First-principles data

Within HSE06 hybrid DFT, BeIn2S4 (space group I-42m) is found to have a HSE06 Raman efficiency of the most intense line above 50 cm⁻¹ of 967.6 10⁻⁹ per cm and steradian, a total Raman scattering efficiency above 50 cm⁻¹ (HSE06, LO modes excluded) of 2816.1 10⁻⁹ per cm and steradian, a fraction of the total integrated Raman intensity in the strongest peak (HSE06) of 34 % and a maximum phonon frequency ω_max at Γ (HSE06, no NAC) of 547 1/cm.